First-principles data

a-GaZnO (Ga:Zn = 5:1), Ga atom (neighbours O at 1.82, 1.84 and 1.85 Å; H at 1.62 Å; nearest metal Ga at 3.11 Å; 1.62 Å from the defect) at an O vacancy holding one H (charge -1; as H on metal; the missing O was bonded to 3 Ga; nearest metals Ga at 1.8 Å, Ga at 1.8 Å, Ga at 2.5 Å, Ga at 3.4 Å and Ga at 3.7 Å) by HSE06 on r2SCAN geometries (remark: such values missed their lab check; a learned potential made the glass; metals trap two of the electrons) → quadrupole coupling C_Q of ⁷¹Ga -12.9 MHz, field-gradient asymmetry η 0.36